First-principles data

reactant complex of the gas-phase protolysis NiCp2 + N2H4 → Ni(NH2NH)Cp + CpH, triplet spin state by ωB97X-D3(BJ) => Ni-C distance (bond that the reaction breaks) 2.19 Å, Ni-C Mayer bond order (bond that the reaction breaks) 1.89, H-N distance (bond that the reaction breaks) 1.01 Å, H-N Mayer bond order (bond that the reaction breaks) 0.98, Ni-N distance (bond that the reaction forms) 3.97 Å, Ni-N Mayer bond order (bond that the reaction forms) 0.00
Si-Ge bond breaking by H2O, with assistance from HF, in the water-solvated Si(GeH3)(OH)2-GeH3 cluster model of SiGe, adduct-free direct pathway, 1 M etchant, 3 added explicit waters by ωB97M-V/C-PCM//B3LYP-D4 (remark: this method missed its lab check; the change with temperature is unreliable; ωB97M-V's barriers for Ge and SiGe are far above those from measured etch rates) => log10 of the Eyring rate per bond in s⁻¹ (80 °C, 1 mol/L of etchant) -2.2